Calculated properties

We ran PBEsol on the alpha-GaLiO2(11-20) surface (8.7 Å film) and found that its surface energy σ is 1.6 J m⁻².

We ran PET-MAD-S 1.6 (machine-learned potential) on the hcp Pt(10-10) surface in P63/mmc, No. 194 (7.2 Å film) and found that its surface energy σ is 1.4 J m⁻². Experiment gives Pt (phase not stated) a mean surface energy of 2.28 J/m² (at melting point).

We ran SevenNet-l3i5 (machine-learned potential) on the SnInAu(0001) surface in R-3m, No. 166 (22.9 Å film) and found that its surface energy σ is 0.3 J m⁻².

We ran LDA on the ordered Ga0.5Al0.5P(11-20) surface in P3m1, No. 156 (7.8 Å film) (remark: doubtful: it includes the strain energy of another functional's geometry) and found that its surface energy σ is 0.9 J m⁻².